Simulation summary

TiTa4Mo5 (space group P4/mmm), (110) surface, 4.5 Å film
functional: DFT-r2SCAN
surface formation energy: 2.82 J/m^2

orthorhombic Fe5Zn (space group #65), (010) slab, 5.9 Å thick film
functional: DFT-PBEsol
surface formation energy: 3.00 J/m^2